Computed values

Within LDA on r2SCAN+rVV10 geometries, a free-standing (001) film of 5 cation layers cut from tetragonal (P42/nmc) HfO2 (indexed on a 3.6 × 3.6 × 5.2 Å cell, bare) (remark: not checked against measurements; it may have no barrier to the lower form; only metastable) is found to have a surface energy σ (mean of both faces) of 1.7 J/m2, an energy with respect to the bulk monoclinic (P21/c) phase of 666.7 meV per cation and an abs(E<sub>vac</sub>(top face) − E<sub>vac</sub>(bottom face)) of 0.01 eV.
a vacuum-separated ZrO<sub>2</sub> (110) slab containing 2 cation planes and constructed from the tetragonal structure (space group P42/nmc) (2 adsorbed H<sub>2</sub>O per face per 26 Å² surface unit cell, indices based on a 3.6 × 3.6 × 5.2 Å unit cell) was studied in PBEsol on r2SCAN+rVV10 geometries (remark: the same calculation in r2SCAN+rVV10 missed its lab check), where its surface energy σ (mean of both faces, relative to the crystal and free H2O at 0 K) equals -0.3 J/m2.
Within LDA on r2SCAN+rVV10 geometries, an m-Hf<sub>0.5</sub>Zr<sub>0.5</sub>O<sub>2</sub> (110) slab in vacuum (P21/c, 8 cation layers) (clean slab, Hf planes alternating with Zr planes, in-plane lattice optimized, areas referred to the as-cut slab) (remark: not checked against measurements) is found to have a surface energy σ (mean of both faces) of 1.6 J/m2, an energy with respect to the bulk monoclinic (P21/c) phase of 482.1 meV per cation, an energy of the uncleaved crystal above the bulk monoclinic phase (space group P21/c) of 0.3 meV per cation and an abs(E<sub>vac</sub>(top face) − E<sub>vac</sub>(bottom face)) of 0.00 eV.